GaAl4N5 (Immm) (-1.5% uniaxial strain along [010]) was studied in r²SCAN, where its maximum first-shell Ga–neighbour separation r_max equals 2.093 Å and its average transverse strain equals 0.458 %.